Calculated properties

formula; symmetry; system; method; average electron effective mass [m_0]
AgInSeS; I212121; on the lattice of AgGaSeS; r2SCAN; 0.12